Calculated properties

- amorphous In-Zn oxide (In:Zn = 2:1), In atom (neighbours O at 2.06, 2.10, 2.11, 2.17 and 2.19 Å; nearest metal Zn at 3.17 Å; 2.39 Å from the defect) at an O vacancy (charge +2; the missing O was bonded to 2 In and 1 Zn; nearest metals In at 2.4 Å, Zn at 2.6 Å, In at 2.8 Å, In at 3.0 Å and In at 3.1 Å): r2SCAN (remark: not checked against measurements; a learned potential made the glass; without the cell's charged background, about 0.2 eV higher per unit of positive charge; with the core hole its sign may differ) In 1s binding energy shift in the initial-state approximation, relative to the In mean in the pristine film 0.13 eV, initial-state In 1s core-level shift (CLS) from the same atom's binding energy in the pristine structure 0.29 eV